First-principles data

According to SCAN, a (11-20) slab of GaAlN2 (P3m1, #156) (9.4 Å slab) has an electron affinity of 3.28 eV.
According to DFT-PBE, a (11-20) slab of GaAlInP3 (P3m1, #156) (5.9 Å slab) has an ionization energy of 5.47 eV.
According to SevenNet-l3i5 (machine-learned potential), Zr2PbSiO8 (I-4m2, #119) has a formation energy of -2.44 eV/atom.
According to DFT-PBE, the (010) surface of NbWO4 (Cmmm) (14.2 Å film) has a mean distance to the nearest neighbour of 1.979 Å, a distance between the film's outermost nuclei of 13.82 Å and a shortest distance between two atoms of 1.875 Å.
According to DFT-r2SCAN, an ultrathin sheet of TaWTeS3 (remark: doubtful) has a work function of 5.16 eV.
At the HSE06@PBE level, a sheet of Mo2SSe3 (P2/m) (2 layers) shows a calculated smallest direct gap of 1.903 eV.
According to PET-OMat-S (machine-learned potential), Au4PbSiP4 (Amm2, #38) has a highest zone-centre vibration of the computed cell of 501.9 cm⁻¹.
At the MACE-MPA-0 (machine-learned potential) level, ScNbGa2Sb2 (Amm2, #38) shows a bulk modulus of 91 GPa.